Computed values

NiSi(010) (clean surface, Pnma indexing, b = shortest axis), surface Ni atom (bonded to 5 Si, and to B of the adsorbate; 0.1 Å below the adsorbate-free surface's top heavy atom) beside intact adsorbed BH3, coverage = 0.89/nm2 by PBEsol ΔSCF on r²SCAN+rVV10 geometries (remark: its lab check passed, but had no case like this; the thin slab distorts; the surface is metastable, as it has a lower form) → binding energy offset of the nickel 2p3/2 photoemission peak from the substrate's own peak -0.58 eV